DFT results

r²SCAN+rVV10 gives cubic YSb(100) with a tetragonal Mo$_2$N(001) overlayer a work per unit area to separate the interface into two free surfaces of 2.77 J m⁻², a shortest interfacial contact distance of 2.32 Å and a junction contact potential of -0.406 eV.
r²SCAN+rVV10 predicts that Fm-3m ZrN(100) on Fd-3m C(100) (remark: this method failed a lab check: work of separation) has a work per unit area to separate the interface into two free surfaces of 3.17 J m⁻².
r²SCAN+rVV10 predicts that tetragonal CuInS$_2$(110) with a cubic Li$_2$S(110) overlayer has a work per unit area to separate the interface into two free surfaces of 1.19 J m⁻², a shortest interfacial contact distance of 2.35 Å and a dipole potential step across the interface of -1.12 eV.
r²SCAN+rVV10 gives tetragonal PbTiO$_3$(210) with an orthorhombic MoO$_3$(100) overlayer a work per unit area to separate the interface into two free surfaces of 0.570 J m⁻², a shortest interfacial contact distance of 2.05 Å and a dipole potential step across the interface of 0.752 eV.
r²SCAN+rVV10 predicts that orthorhombic ZnO$_2$H$_2$(101) with a cubic SnTe(100) overlayer has a work per unit area to separate the interface into two free surfaces of 0.350 J m⁻², a shortest interfacial contact distance of 2.30 Å and a dipole potential step across the interface of 0.962 eV.
r²SCAN+rVV10 gives tetragonal Pd$_4$S(100) with a tetragonal Sn(100) overlayer, lattice match 2 a work per unit area to separate the interface into two free surfaces of 2.99 J m⁻², a shortest interfacial contact distance of 2.56 Å and a junction contact potential of -0.782 eV.
r²SCAN+rVV10 predicts that rhombohedral PtCoO$_2$(0001) with a cubic Ac(111) overlayer, lattice match 3 has a work per unit area to separate the interface into two free surfaces of 5.17 J m⁻², a shortest interfacial contact distance of 2.63 Å and a junction contact potential of -2.06 eV.
r²SCAN+rVV10 gives tetragonal Ba$_2$ZrO$_4$(001) with a cubic LiBr(110) overlayer, lattice match 2 a work per unit area to separate the interface into two free surfaces of 0.673 J m⁻², a shortest interfacial contact distance of 1.81 Å and a dipole potential step across the interface of 1.86 eV.